Calculations on Cu6Tc5O16 (C2) with r2SCAN+U+rVV10 (remark: the magnetic order is undecided) yield a total magnetic moment per atom of 0.00 Bohr magnetons per atom.
Calculations on IrRuTiO6 (P4_2nm, No. 102) with r2SCAN+U yield a total magnetic moment per atom of 0.11 Bohr magnetons per atom.